Computed values

OH-terminated amorphous SiO2 (4.1 OH nm⁻²), reaction OH* + triazole → C2H2N3* + H2O (triazole = 1,2,4-triazole), in-plane cell area 1.45 nm² by r2SCAN+rVV10 (remark: this method missed its lab check on barriers; one patch of a glass that a learned potential made; the slab has a lower form) -> activation barrier (from the adsorbed state) 1.36 eV, transition-state energy (relative to the separated reactants) 0.11 eV
Si(100)-(2×1):H with one H on each dimer atom, etch step (*Si)Si(OH)3 + H2O(g) → *SiH + Si(OH)4(g) (H2O breaking the last Si-Si back bond; once the site has reacted with 2 H2O), 1.18 nm² slab cell by ωB97M-V//r2SCAN+rVV10 (remark: r2SCAN+rVV10 missed its lab check on barriers; a higher saddle may lie on the way) -> activation barrier (from the adsorbed state) 1.51 eV, transition-state energy (relative to the separated reactants) 1.07 eV, reverse barrier (from the adsorbed products) 2.58 eV